Computed values

According to a photodiode's simulation (drift-diffusion, with HSE06's gap and AMSET on r2SCAN's bands), Cs2CdSnSe4 (space group I-42m) has a saturation current density of 3207.5 A/cm².
According to a photodiode's simulation (drift-diffusion, with HSE06's gap and AMSET on r2SCAN's bands), Li₂Se₄SiZn (space group I4̄, no. 82) (remark: for evenly absorbed light, since the calculation absorbs none) has a saturation current density of 5398.6 A/cm².
According to a photodiode's simulation (drift-diffusion, with HSE06's gap and AMSET on r2SCAN's bands), 2H-copper aluminum oxide (space group P6₃/mmc, no. 194) (remark: for evenly absorbed light, since the calculation absorbs none) has a saturation current density of 3993.4 A/cm².
At the a photodiode's simulation (drift-diffusion, with HSE06's gap and AMSET on r2SCAN's bands) level, B₆Ba₈N₁₂Sr (space group Pm3̄m, no. 221) (remark: for evenly absorbed light, since the calculation absorbs none) shows a saturation current density of 4846.3 A/cm².